Relaxed structures from a DFT study of Ga on As's site near the interface of Al2O3 on cation-terminated In0.5Ga0.5As(001)

They can include metastable forms and reference structures, such as a clean host or a free molecule. Learned potentials proposed many of the starting structures, and made any amorphous part.

A periodic cell (Al116As95Ga57H4In56O196, charge -1, net moment 1 μB), relaxed in HSE06:
524
Lattice="11.849 11.7451 0 -11.849 11.7451 0 0.4268 0.5867 31.418" pbc="T T T"
Ga -2.777 3.145 0.049
In -5.338 5.655 0.023
In -5.286 17.41 0.025
O -3.981 10.583 0.128
O 7.867 10.586 0.135
In -11.351 11.832 0.106
In 0.48 11.853 0.057
Ga -2.752 14.89 0.096
Ga 2.695 3.317 0.25
Ga 2.665 15.065 0.235
In -0.44 6.625 0.277
In -0.445 18.378 0.285
In -5.704 11.801 0.466
In 6.138 11.793 0.478
Ga 2.898 9.168 0.823
Ga -2.881 9.271 0.848
Ga -8.917 9.162 0.86
Ga 8.958 9.276 0.879
As 4.405 4.765 1.513
As 4.393 16.504 1.515
As -1.583 4.709 1.642
As 7.661 13.581 1.615
As -4.195 13.554 1.664
As -1.596 16.473 1.665
As -4.306 7.458 1.763
As 1.548 7.465 1.818
As 7.494 7.479 1.79
As -10.138 13.416 1.836
As 1.676 13.417 1.816
As 1.542 19.227 1.838
As -1.294 10.771 1.881
As 10.539 10.812 1.901
As -7.407 10.629 2.022
As 4.404 10.611 1.99
In 5.949 15.016 3.047
In 0.081 3.242 3.107
In -5.913 15.032 3.074
In 0.052 14.975 3.106
Ga 3.112 6.078 3.197
Ga -2.815 12.109 3.23
Ga 3.108 17.835 3.192
Ga -2.938 6.062 3.251
In -5.833 8.962 3.289
In 0.099 9.112 3.31
Ga 8.985 12.179 3.26
Ga -2.953 17.85 3.263
In 0.062 20.873 3.32
In 6.012 9.044 3.377
Ga -8.83 12.093 3.419
Ga 3.013 12.086 3.37
As 1.707 4.631 4.64
As -4.198 10.534 4.636
Ga 7.785 10.506 4.567
As 1.706 16.368 4.629
As -1.48 1.881 4.698
As -4.309 4.613 4.691
As -7.496 7.596 4.738
As -1.528 7.574 4.68
As 4.334 7.588 4.717
As -7.365 13.557 4.723
As -1.521 13.592 4.713
As 4.47 13.554 4.685
As -4.314 16.377 4.699
As -1.534 19.323 4.71
As -10.159 10.54 4.801
As 1.7 10.54 4.791
In 0.116 6.118 6.115
Ga -2.87 9.071 6.145
In -5.796 11.997 6.129
In 6.032 11.981 6.085
In 0.059 12.055 6.147
In 0.118 17.867 6.101
In 0.04 0.312 6.161
Ga -2.885 3.22 6.183
Ga 3.057 3.223 6.176
In -5.849 6.128 6.155
In 5.996 6.162 6.16
Ga -8.808 9.081 6.241
Ga 3.042 9.058 6.229
Ga 8.942 9.115 6.177
Ga -2.91 14.979 6.194
Ga 3.058 14.957 6.157
As 1.687 1.743 7.632
As -1.501 4.692 7.627
As 4.415 4.688 7.645
As -4.252 7.615 7.62
As 4.446 10.543 7.632
As -7.403 10.564 7.642
As -1.517 10.554 7.616
As 7.631 13.43 7.619
As 1.691 13.484 7.626
As -1.494 16.433 7.623
As 4.417 16.412 7.639
As -4.225 19.335 7.647
As 1.659 7.587 7.656
As 10.376 10.533 7.661
As -4.241 13.466 7.651
As 1.673 19.325 7.652
In 0.085 3.207 9.097
Ga 3.05 6.136 9.108
Ga -2.863 6.156 9.083
In -5.837 9.077 9.108
In 0.06 9.077 9.088
In 6.027 9.061 9.099
Ga -8.791 12.026 9.099
Ga -2.868 12.003 9.11
Ga 3.059 12.01 9.088
Ga 9.01 11.985 9.109
In 0.085 14.948 9.092
In 6.026 14.924 9.072
In -5.837 14.958 9.098
Ga -2.864 17.883 9.1
Ga 3.057 17.874 9.102
In 0.099 20.821 9.117
As -4.228 4.678 10.543
As 1.662 10.546 10.548
As 1.664 4.696 10.571
As -1.507 7.6 10.583
As 4.429 7.586 10.576
As -4.233 10.53 10.581
As 7.621 10.526 10.576
As -10.159 10.55 10.569
As -7.43 13.497 10.573
As -1.492 13.469 10.581
As 4.421 13.485 10.56
As 10.357 13.475 10.584
As -4.224 16.42 10.572
As 1.668 16.435 10.566
As -1.494 19.336 10.584
As 4.433 19.324 10.576
Ga -2.852 3.231 12.016
Ga 3.036 3.232 12.008
Ga -2.885 9.043 12.044
Ga 3.011 9.044 11.977
Ga 8.97 9.038 12.036
In 6.055 12.042 12.013
In -5.797 12.05 12.021
Ga -2.853 14.967 12.027
Ga 3.041 14.971 11.999
Ga 3.027 20.79 11.99
In -5.794 6.137 12.06
In 6.052 6.146 12.066
In 0.095 6.152 12.078
In 0.094 11.999 12.066
In 11.946 12.001 12.065
In 0.1 17.892 12.081
As -7.435 10.517 13.375
As 4.402 10.517 13.363
As 1.66 1.813 13.492
As -1.482 4.656 13.546
As 4.424 4.666 13.492
As -1.527 10.497 13.505
As 10.324 10.496 13.499
As -4.219 13.546 13.499
As 1.661 13.557 13.487
As 7.629 13.551 13.488
As -1.479 16.395 13.549
As 4.425 16.406 13.487
As -4.195 7.576 13.581
As 1.669 7.645 13.556
As -4.193 19.326 13.582
As 1.675 19.386 13.557
Ga -8.767 12.02 14.77
Ga 3.08 12.018 14.768
Ga 3.061 6.125 14.945
In -5.851 9.138 14.892
In 5.992 9.141 14.883
Ga -2.856 12.038 14.907
Ga 8.993 12.04 14.896
Ga 3.064 17.866 14.944
In -5.869 14.949 14.998
In 5.981 14.945 14.995
In 0.091 3.229 15.088
Ga -2.821 6.068 15.076
In -0.032 9.005 15.057
In 0.093 14.97 15.09
Ga -2.821 17.813 15.074
In -0.031 20.749 15.052
As -10.249 10.71 16.224
As 1.598 10.713 16.228
As -4.394 10.764 16.318
As 7.451 10.767 16.309
As -7.326 13.233 16.34
As 4.522 13.231 16.337
As 4.509 7.577 16.382
As 4.51 19.319 16.384
As 1.767 4.708 16.494
As -1.473 13.354 16.494
As 10.375 13.355 16.486
As -4.205 16.292 16.532
As 7.643 16.291 16.53
As 1.769 16.451 16.494
As -1.449 7.45 16.68
As -1.448 19.196 16.677
Ga 2.904 9.062 17.415
Ga 2.905 20.805 17.414
Ga -3.082 9.113 17.504
Ga 8.763 9.115 17.495
Ga -8.766 14.663 17.641
Ga 3.082 14.66 17.64
In -5.428 6.452 17.799
In -5.43 18.198 17.799
In 0.419 0.516 18.009
In 0.417 12.259 18.019
Ga -2.976 14.576 18.011
Ga 8.875 14.575 18.007
O 1.541 8.005 18.166
O 1.541 19.75 18.166
In 0.5 6.198 18.301
In -5.75 12.146 18.284
In 6.099 12.146 18.281
In 0.499 17.944 18.302
O -4.458 8.162 18.397
O 7.39 8.164 18.393
O 1.632 2.133 18.594
O 1.632 13.878 18.594
O -3.994 13.247 18.936
O 7.858 13.245 18.93
H -2.207 3.718 19.028
O -7.5 15.086 18.957
O 4.348 15.084 18.954
H -2.21 15.466 19.032
O -9.004 10.023 19.094
O 2.845 10.021 19.096
O -3.076 10.162 19.126
O 8.773 10.162 19.118
O 3.394 6.026 19.524
O 3.392 17.769 19.521
Al 1.385 8.99 19.598
O -7.48 12.454 19.607
O 4.367 12.453 19.603
Al 1.383 20.738 19.596
O -6.093 10.261 19.678
O 5.757 10.263 19.675
O 0.743 4.634 19.764
Al 4.599 4.844 19.801
Al -4.605 9.301 19.76
Al 7.245 9.302 19.756
O 0.744 16.381 19.766
Al 4.599 16.588 19.799
O -5.762 17.583 19.79
O 6.086 17.582 19.789
O -0.307 9.354 19.855
O -0.185 11.782 19.941
O 11.669 11.779 19.93
O -0.309 21.099 19.851
Al 1.18 2.97 20.078
Al -1.631 10.645 20.133
Al 10.217 10.645 20.125
Al -7.778 10.796 20.148
Al 4.072 10.796 20.147
Al 1.18 14.716 20.077
O -0.031 6.968 20.468
O -0.034 18.713 20.467
Al -7.443 14.002 20.584
Al 4.409 14 20.581
O -0.349 2.508 20.831
Al -3.808 13.231 20.756
Al 8.045 13.229 20.75
O -0.351 14.257 20.824
O -5.543 13.965 20.909
O 6.308 13.961 20.9
Al 3.128 6.816 21.006
O 2.301 8.326 20.955
Al 3.126 18.563 21.001
O 2.3 20.073 20.952
O 2.63 2.942 21.094
O -2.248 12.241 21.12
O 9.606 12.241 21.109
O 2.63 14.686 21.094
Al 0.487 5.523 21.246
O -4.623 8.212 21.195
O 7.225 8.215 21.192
Al 0.484 17.27 21.248
Al -0.804 8.348 21.341
Al -0.807 20.094 21.338
Al -5.62 6.716 21.357
Al 6.23 6.718 21.358
O -2.224 9.536 21.407
O -7.066 15.777 21.385
O 4.786 15.773 21.382
O -2.227 21.286 21.403
O 8.605 14.846 21.501
O -3.248 14.851 21.503
Al -0.396 12.598 21.629
Al 11.46 12.589 21.615
O -8.626 10.633 21.798
O 3.225 10.63 21.798
O -4.471 11.943 21.928
O 7.384 11.942 21.923
Al -1.52 15.037 21.944
Al -5.104 15.443 21.918
Al 6.745 15.436 21.91
Al -1.518 3.288 21.951
O 2.15 5.665 21.994
O 4.585 6.933 21.987
O 2.149 17.415 21.994
O 4.583 18.678 21.982
O -0.857 4.915 22.232
O 4.344 12.946 22.173
O -7.509 12.952 22.177
O -0.861 16.662 22.236
O 6.967 17.187 22.35
Al 3.1 4.091 22.44
O -10.569 12.68 22.384
O 1.281 12.676 22.385
Al 3.097 15.836 22.438
O -4.889 17.193 22.36
O -1.916 7.394 22.471
Al -3.318 8.553 22.49
O 0.377 9.05 22.528
Al 2.193 9.258 22.469
O -1.92 19.144 22.465
Al -3.32 20.303 22.489
O 0.374 20.794 22.525
Al 2.19 21.005 22.467
Al -5.829 12.848 22.615
Al 6.024 12.84 22.613
Al -2.834 11.5 22.805
Al 9.024 11.497 22.798
Al -8.945 12.12 22.817
Al 2.906 12.118 22.816
O -0.949 11.438 23.014
O 10.908 11.438 23
O -0.807 14.067 23.248
O -0.807 2.338 23.268
O -5.288 14.448 23.364
O 6.567 14.44 23.354
Al -1.531 6.035 23.493
Al -1.546 17.786 23.492
O 1.643 3.751 23.613
O 2.92 8.105 23.627
O 1.633 15.499 23.605
O 2.917 19.854 23.625
O 4.191 4.763 23.7
O -3.267 9.964 23.655
O 8.588 9.968 23.656
O 4.184 16.51 23.695
Al 1.062 2.068 23.788
Al 3.848 6.569 23.809
O -4.213 7.688 23.828
O 7.638 7.7 23.828
Al -0.007 10.227 23.811
Al 1.072 13.811 23.787
Al 3.831 18.313 23.799
Al -0.009 21.971 23.808
Al -4.526 5.985 24.034
O -2.971 12.911 23.954
O 8.892 12.901 23.952
O 1.827 10.335 24.059
Al -4.558 17.75 24.05
O 1.822 22.078 24.06
O -2.861 5.178 24.24
O -2.877 16.94 24.244
O -0.06 6.36 24.442
O -5.64 12.214 24.379
O 6.218 12.208 24.378
O -9.024 13.03 24.361
O 2.83 13.041 24.354
O -0.074 18.113 24.441
Al -4.476 13.523 24.601
Al 7.385 13.516 24.586
Al 1.222 5.113 24.731
O 5.322 6.828 24.732
Al 1.207 16.862 24.72
O 5.298 18.563 24.734
Al -1.507 13.439 24.908
Al 10.339 13.444 24.925
Al -3.644 8.946 25.087
Al 2.434 8.982 25.085
Al 8.206 8.952 25.089
Al 2.427 20.725 25.087
O 0.27 1.462 25.237
O -0.791 9.563 25.234
O 0.271 13.21 25.231
Al -6.784 16.392 25.245
Al 5.064 16.432 25.242
O -5.026 16.535 25.244
O 6.826 16.545 25.239
O 2.65 17.698 25.238
O -0.797 21.313 25.231
O 2.667 5.948 25.252
O -5.467 9.555 25.384
O 6.387 9.56 25.4
O -2.339 7.573 25.541
O -2.347 19.322 25.553
Al -3.286 4.152 25.722
Al -0.414 7.774 25.7
Al -3.286 15.901 25.712
Al -0.424 19.524 25.705
O -1.578 3.377 25.808
O -1.583 15.12 25.779
Al -6.429 8.171 25.884
Al 5.429 8.173 25.902
Al -5.738 11.234 25.857
Al 6.119 11.243 25.869
Al -8.127 13.211 25.886
Al 3.724 13.232 25.882
O 7.876 14.271 26.035
O -7.199 14.774 25.964
O 4.641 14.805 25.964
O -3.98 14.274 26.058
O 1.278 8.315 26.198
O 3.757 8.771 26.203
O 1.27 20.069 26.206
O 3.752 20.509 26.205
O 1.07 4.313 26.313
O -2.069 12.255 26.279
O 9.778 12.264 26.3
O 1.054 16.068 26.302
O -7.242 11.813 26.538
O 4.617 11.842 26.54
O -3.228 9.71 26.676
O 8.624 9.717 26.678
Al -1.532 10.516 26.692
Al 10.314 10.52 26.691
Al 0.772 1.055 26.838
Al 0.765 12.811 26.839
O 4.56 5.359 26.9
O 4.54 17.134 26.898
Al 2.651 5.114 27.024
Al -2.446 6.67 27.048
Al 2.634 16.868 27.009
Al -0.388 3.671 27.105
O -0.683 6.578 27.053
O -5.266 7.495 27.082
O 6.607 7.473 27.075
O 0.273 11.192 27.056
O -9.425 13.237 27.124
O 2.42 13.249 27.116
Al -0.406 15.43 27.09
O -0.689 18.332 27.058
Al -2.453 18.417 27.06
O 0.279 22.928 27.056
O -3.129 5.079 27.247
O -4.872 12.065 27.204
O 6.984 12.07 27.223
O -3.102 16.805 27.254
Al -3.359 13.035 27.368
Al 8.485 13.067 27.394
Al 2.628 8.104 27.582
Al 2.627 19.852 27.589
Al -6.968 15.411 27.734
Al 4.86 15.44 27.732
O -0.265 2.07 27.877
O -0.274 13.833 27.864
O 1.944 6.465 27.978
Al -4.2 8.857 28.02
Al 7.656 8.863 28.023
O 1.939 18.215 27.975
Al 5.632 6.334 28.12
Al 5.602 18.109 28.128
O 3.132 3.816 28.206
O -1.003 9.472 28.205
O 3.113 15.576 28.197
O -1.002 21.213 28.202
O 4.194 7.562 28.378
O -5.773 9.735 28.431
O 6.078 9.697 28.427
Al -6.407 12.112 28.356
Al 5.446 12.152 28.362
O 4.184 19.33 28.406
Al 0.286 6.217 28.451
O -2.965 7.489 28.45
O -6.914 13.841 28.465
O 4.928 13.872 28.469
O -3.024 14.426 28.519
O 8.693 14.463 28.519
O -5.556 16.359 28.46
O 6.247 16.405 28.479
Al 0.282 17.971 28.455
O -2.967 19.234 28.469
Al 0.388 10.434 28.612
Al 0.405 22.149 28.599
O -0.061 4.503 28.692
O 1.986 9.544 28.655
Al -3.814 15.971 28.718
Al 7.985 16.02 28.716
O -0.078 16.258 28.683
O 1.997 21.278 28.678
O -2.599 12.074 28.83
Al -8.743 13.704 28.762
Al 3.099 13.72 28.751
O 9.274 12.119 28.866
O -8.109 11.905 29.139
O 3.74 11.923 29.133
Al -1.266 13.17 29.222
Al 10.678 13.1 29.26
Al -1.842 8.492 29.447
Al -6.632 8.589 29.421
Al 5.211 8.56 29.414
O -3.394 9.524 29.496
O 8.47 9.551 29.483
Al -1.842 20.249 29.458
O -5.65 7.142 29.746
O 6.186 7.103 29.746
O -0.39 7.202 29.676
Al 3.051 10.488 29.731
O -0.081 11.789 29.709
O -0.381 18.963 29.683
O -0.026 23.485 29.726
Al -8.797 10.481 29.762
Al -3.764 11.174 29.785
Al 8.097 11.197 29.794
O -5.315 12.045 29.838
O 6.531 12.041 29.84
O 1.735 2.12 29.914
O 1.733 13.886 29.903
Al 0.665 3.532 30.03
Al 0.65 15.287 30.016
O -3.532 4.809 30.421
O -3.514 16.489 30.429
O -0.943 2.679 30.546
O -7.644 9.39 30.583
O 4.183 9.379 30.554
O -0.951 14.437 30.557
H -7.701 14.978 30.689
H 4.138 15.007 30.683
O 1.519 4.635 31.076
O 1.497 16.397 31.061
O -1.407 8.807 31.173
O -9.675 10.778 31.248
O 2.132 10.773 31.199
O -1.42 20.553 31.19
